DFT results

The reaction Ga-O + NH3 → Ga-NH2 + H-O of one molecule with one Ga-O bond in amorphous InGaZnO4 (at one 1.84 Å bond picked as typical, with the attacked Ga bonded to 4 O, and the leaving O to 2 Ga and 1 Zn at angles of 111° and 113° to the bond) was studied in rev-vdW-DF2 on r2SCAN+rVV10 geometries (remark: the same calculation in r2SCAN+rVV10 missed its lab check on reaction energies; a learned potential made the glass; other bonds change too; the search is unsure in glasses with a metal; the attacked bond doesn't fully break), where its ΔE_rxn (vs. free molecule + empty glass, negative = favourable) equals 2.06 eV. the reaction CuO(iPr-amd)* → CuO* + iPr-amd* on Cu(111) (iPr-amd: N,N'-diisopropylacetamidinate) was studied in rev-vdW-DF2 (remark: this method puts whole depositions too far uphill), where its reaction energy at infinite separation of the adsorbed species equals 0.77 eV. the reaction IrCp(CO)2* + H* → Ir(CO)2* + CpH* on Ir(100) was studied in r2SCAN+rVV10//rev-vdW-DF2 (remark: this method puts whole depositions too far uphill; an adsorbate's ring lies on the surface, and has nearly left its metal), where its reaction energy at infinite separation of the adsorbed species equals 0.18 eV. the surface reaction Si2H6* + F* ⟶ SiH3SiH2* + HF* on the Si/Ti-terminated Ti5Si3(0001) slab was studied in optB88-vdW//rev-vdW-DF2 (remark: not checked against measurements; the program warned about an electronic state), where its reaction energy at infinite separation of the adsorbed species equals 2.06 eV. bond cleavage in Ta(NH)I4* yielding Ta(NH)I3* + I* on ε-TaN(10-11) terminated by N atoms was studied in rev-vdW-DF2 (remark: this method puts whole depositions too far uphill; a pose with a barely broken bond is lower), where its reaction energy at infinite separation of the adsorbed species equals -0.32 eV. SiClN(CH3)2_ad → N(CH3)2_ad + SiCl_ad on NiSi(010) (Ni/Si-term., b < a < c) was studied in RPBE//rev-vdW-DF2 (remark: not checked against measurements), where its reaction energy at infinite separation of the adsorbed species equals 0.10 eV. Within r2SCAN on r2SCAN+rVV10 geometries, the reaction Ti-O + HCl → Ti-Cl + H-O of one molecule with one Ti-O bond in amorphous TiO2 (at one 2.08 Å bond picked for a low transition state and for a low product, with the attacked Ti bonded to 5 O, and the leaving O to 2 Ti at an angle of 143° to the bond) (remark: the same calculation in r2SCAN+rVV10 missed its lab check on reaction energies; a learned potential made the glass; other bonds change too; the search is unsure in glasses with a metal; the molecule falls apart with no barrier; the attacked bond doesn't fully break) is found to have a ΔE_rxn (vs. free molecule + empty glass, negative = favourable) of -0.19 eV. Within RPBE//r2SCAN+rVV10, the reaction O-H* + GeCl4 → O-GeCl3* + HCl (first ligand exchange) on (-111) surface of monoclinic HfO2, hydroxylated with 2.3 terminal and 2.3 bridging OH per nm² (calculated in a cell of 1.31 square nanometers) (remark: not checked against measurements; other bonds change too) is found to have a reaction energy from separated reactants to separated products of 0.72 eV, a net energy change for adsorption plus surface reaction, starting from separated reactants and excluding product desorption of 0.68 eV and a desorption energy of the gaseous byproduct of 0.03 eV. Within r2SCAN+rVV10//rev-vdW-DF2, H2O* + O* → 2 OH* on Rh(211) with 7.5 O·nm⁻² preadsorbed (1.07 nm² of surface per periodic cell) (remark: not checked against measurements; the slab's lower magnetic state isn't used) is found to have a reaction energy at infinite separation of the adsorbed species of -0.85 eV. Within HSE06-D3(BJ)//r2SCAN+rVV10, the reaction AsH3(g) + CH3* → AsH2* + CH4(g) (exchange with a surface group; the molecule's H atom bonds to the surface group's C atom, and the rest of the molecule stays on the surface) at a surface Ga atom on otherwise clean GaAs(110) (a neighbouring As bears H, 1.35 nm² cell) (remark: not checked against measurements) is found to have a reaction energy from separated reactants to separated products of -1.02 eV and an E_rxn with the gaseous product still adsorbed, relative to the separated reactants of -1.29 eV. Zr(C2H4)F3* → ZrF3* + C2H4* on D0₂₃ ZrAl3(110) (Al-terminated) was studied in rev-vdW-DF2 (remark: this method puts whole depositions too far uphill), where its reaction energy at infinite separation of the adsorbed species equals 0.58 eV. the reaction H2* → 2 H* on Al-terminated Al3Ti(110) precovered with 21.4 H per nm² (1.4 nm² cell) was studied in optB88-vdW//rev-vdW-DF2 (remark: not checked against measurements; the surface itself rearranges), where its reaction energy at infinite separation of the adsorbed species equals 0.22 eV. The reaction C2H5* + H* → C2H6(g) (recombinative desorption) at two top atoms that face each other across a trough (In-C2H5 and P-H) on otherwise clean InP(110) surface (cell cross-section 1.47 nm² parallel to the surface) was studied in ωB97M-V//r2SCAN+rVV10 (remark: not checked against measurements), where its reaction energy with products at infinite separation equals -0.46 eV, its pre-desorption reaction energy (to adsorbed products) equals -0.79 eV and its desorption energy E_des (gaseous product) equals 0.33 eV. The reaction C2H4(g) → C2H4* (addition to dangling bonds; one C atom bonds to each site) at two top atoms that face each other across a trough (bare Si and bare Si) on H-covered Si(110) surface, apart from the reacting sites (cell cross-section 1.25 nm² parallel to the surface) was studied in rev-vdW-DF2//r2SCAN+rVV10 (remark: not checked against measurements), where its reaction energy with the separated reactants as the zero of energy, to the product equals -2.89 eV. Within RPBE//rev-vdW-DF2, the reaction Al(dmap)(CH3)2* → Al(dmap)(CH3)* + CH3* on Al/Cu-terminated θ-CuAl2(101) (dmap: 1-dimethylamino-2-propoxide) (remark: this method puts whole depositions too far uphill) is found to have a reaction energy at infinite separation of the adsorbed species of -0.32 eV. the reaction Hf(MeCp)2N* → Hf(MeCp)2* + N* on Hf/N-terminated HfN(100) was studied in r2SCAN+rVV10//rev-vdW-DF2 (remark: this method puts whole depositions too far uphill; an adsorbate's ring lies on the surface, and has nearly left its metal), where its reaction energy at infinite separation of the adsorbed species equals 2.44 eV. MoO(OH)Br2(ads) → MoOBr2(ads) + OH(ads) on Mo5Si3(110) with Si termination was studied in RPBE//rev-vdW-DF2 (remark: this method puts whole depositions too far uphill), where its reaction energy at infinite separation of the adsorbed species equals -0.09 eV. Within optB88-vdW//rev-vdW-DF2, the conversion of adsorbed Cp to adsorbed CHCHCHCHCH on Pt(111) (remark: not checked against measurements) is found to have a reaction energy at infinite separation of the adsorbed species of 0.42 eV. Within optB88-vdW//rev-vdW-DF2, SiBr3Cl* → SiBr3* + Cl* on Si-terminated HfSi(210) (b < c < a) (remark: not checked against measurements) is found to have a reaction energy at infinite separation of the adsorbed species of -2.41 eV. Within RPBE//rev-vdW-DF2, the elementary step Al(acac)(CH3CH(CH2)CH3)2* → Al(acac)(CH3CH(CH2)CH3)* + CH3CH(CH2)CH3* over RuAl(110) with mixed Al/Ru termination (acac: acetylacetonate) (remark: this method puts whole depositions too far uphill) is found to have a reaction energy at infinite separation of the adsorbed species of -0.51 eV. Within RPBE//rev-vdW-DF2, the reaction HCHO* → HCO* + H* on Mo(110) precovered with 3.6 PF3 per nm² (1.12 nm² cell) (remark: not checked against measurements) is found to have a reaction energy at infinite separation of the adsorbed species of -0.45 eV. Within rev-vdW-DF2//r2SCAN+rVV10, the etch step HBr(g) → Br (on 3 Ni) + H (on 3 Ni) (HBr breaking its H-Br bond) on bare Ni(111) (0.83 nm² cell) (remark: not checked against measurements) is found to have a reaction energy with the separated reactants as the zero of energy of -2.10 eV. the reaction Ni(CH2CHCH2)(Cp)* → Ni(cyclo[CCHCHCHCH])(CH2CHCH2)* + H* on Al-terminated Ni2Al3(10-11) was studied in rev-vdW-DF2 (remark: this method puts whole depositions too far uphill; an adsorbate's ring lies on the surface, and has nearly left its metal), where its reaction energy at infinite separation of the adsorbed species equals -2.56 eV. The reaction Si-Si + HBr → Si-Br + H-Si of one molecule with one Si-Si bond in amorphous SiOₓ with x = 1.75 (modelled as Si40O70) (at one 2.35 Å bond picked as typical, with the attacked Si bonded to 3 O and 1 Si, and the leaving Si to 3 O and 1 Si at angles of 106°, 109° and 117° to the bond) was studied in PBE0-D3(BJ) on r2SCAN+rVV10 geometries (remark: the same calculation in r2SCAN+rVV10 missed its lab check on reaction energies; the glass is a bond-switching model; other bonds change too), where its ΔE_rxn (vs. free molecule + empty glass, negative = favourable) equals 0.99 eV. H transfer from adsorbed HCHO to the Si/Ti-terminated C54-TiSi2(131) surface (unit cell with a < b < c) to give HCO* and H* was studied in RPBE//rev-vdW-DF2 (remark: not checked against measurements), where its reaction energy at infinite separation of the adsorbed species equals 0.30 eV. Within rev-vdW-DF2, the reaction SiH3CH3* → SiH2CH3* + H* on Si-terminated MnP-type RhSi(011) (axes b < a < c) precovered with 4.4 PF3 per nm² (1.58 nm² of surface per periodic cell) (remark: not checked against measurements) is found to have a reaction energy at infinite separation of the adsorbed species of -0.45 eV. the formation of CH3* and N* from adsorbed CH3N on (010)-oriented ScSi with Sc/Si surface termination (Miller indices for c < a < b) was studied in rev-vdW-DF2 (remark: not checked against measurements), where its reaction energy at infinite separation of the adsorbed species equals -0.46 eV. Within r2SCAN+rVV10//rev-vdW-DF2, AlH2I* → AlHI* + H* on Al/Cu-terminated η2-CuAl(001) (axes b < c < a) (remark: this method puts whole depositions too far uphill) is found to have a reaction energy at infinite separation of the adsorbed species of 0.21 eV. Within r2SCAN+rVV10//rev-vdW-DF2, the elementary step AlH2(CH3)* + * → AlH(CH3)* + H* on NiAl(100) with Al termination (remark: this method puts whole depositions too far uphill) is found to have a reaction energy at infinite separation of the adsorbed species of -0.11 eV. Within rev-vdW-DF2 on r2SCAN+rVV10 geometries, the reaction Se-Se + H2S → Se-SH + H-Se of one molecule with one Se-Se bond in non-crystalline GeSe2 (at one 2.34 Å bond picked for a low transition state and for a low product, with the attacked Se bonded to 1 Se and 1 Ge, and the leaving Se to 1 Se and 1 Ge at an angle of 101° to the bond) (remark: the same calculation in r2SCAN+rVV10 missed its lab check on reaction energies; a learned potential made the glass; counted from a lower form of the glass) is found to have a ΔE_rxn (vs. free molecule + empty glass, negative = favourable) of -0.04 eV. Within r2SCAN+rVV10//rev-vdW-DF2, the reaction SiHCl3* → SiHCl2* + Cl* on Si-terminated tetragonal WSi2(112) precovered with 14.5 Si per nm² (1.24 nm² cell) (remark: not checked against measurements; an adsorbed state may be short-lived; the surface itself rearranges; the search may have missed a lower arrangement of the layer) is found to have a reaction energy at infinite separation of the adsorbed species of -1.49 eV. Within rev-vdW-DF2//r2SCAN+rVV10, the ligand transfer F* + TiCl4 → Cl* + TiFCl3, which hands Cl to a top Al atom (originally bonded to 5 F; already with 1 Cl in place of as many F) on α-AlF3(01-12) at its fivefold-coordinated site (simulation cell with a 1.92 nm² cross-section parallel to the surface) (remark: not checked against measurements; other bonds change too; the ligand ends on another atom) is found to have a reaction energy from the separated reactants to the separated products of 0.13 eV.